[PET-OMAD-S (machine-learned potential)] Cu2TeS [Cmc21] (remark: without LO-TO splitting): highest zone-center phonon frequency = 350 cm-1
[PET-MAD-S 1.6 (machine-learned potential)] MgCrO4 [P21/c], on the lattice of MgMoO4 (remark: without LO-TO splitting): highest zone-center phonon frequency = 995 cm-1
[MACE-MPA-0 (machine-learned potential)] LaZrSbO6 [P312] (remark: without LO-TO splitting): highest zone-center phonon frequency = 626 cm-1
[DFT (PBEsol)] TaCuAg [P4/nmm] (remark: without LO-TO splitting): highest zone-center phonon frequency = 211 cm-1